Calculations on MgHF in Ima2, orthorhombic with PET-MAD-S 1.6 (machine-learned potential) yield a relative energy vs. Pmn21 ordering of -0.830 meV/atom.

Calculations on Li3TaO4 (trilithium tantalate) in Pmma, orthorhombic with SCAN+rVV10 yield a relative energy vs. Pmn21 ordering of 141.6 meV/atom.

Calculations on PdPtB in Cm, monoclinic with r²SCAN+rVV10 (remark: doubtful: it includes the strain energy of another functional's geometry) yield a relative energy vs. Pmn21 ordering of 2.018 meV/atom.

With rev-vdW-DF2, we obtain for SnSSe in Cmc21 a relative energy vs. Pmn21 ordering of 10.26 meV/atom.

Calculations on Zn4SSe3 in Pmc21 with GGA-PBEsol yield a relative energy vs. Pmn21 ordering of 0.792 meV/atom.

With TM, we obtain for Mg2TiSiN4 in Pmc21, orthorhombic a relative energy vs. Pmn21 ordering of -14.68 meV/atom.

With MS1, we obtain for Cd4S3Se in Pmc21, orthorhombic (remark: doubtful: it includes the strain energy of another functional's geometry) a relative energy vs. Pmn21 ordering of 0.225 meV/atom.

With PBE0, we obtain for Pb3SnS4 in Pmma (remark: doubtful: it includes the strain energy of another functional's geometry) a relative energy vs. Pmn21 ordering of 4.064 meV/atom.